Calculations on an inhibitor layer of CF3C2H4SH (bound by CF3C2H4SH + OH* → C3H4SF3* + H2O) on a-SiO₂ with an OH site density of 4.1 sites/nm² (supercell area of 1.45 nm²) with rev-vdW-DF2//r2SCAN+rVV10 (remark: r2SCAN+rVV10 missed its lab check on layers' densities and losses; one patch of a glass that a learned potential made; the full layer is unfavourable at 200 °C and 100 Pa; the slab has a lower form; this layer may not form) yield an areal density at saturation (limit: no sites left, or further molecules bound more than 0.6 eV less strongly than the first) of 3.4 molecules per nm².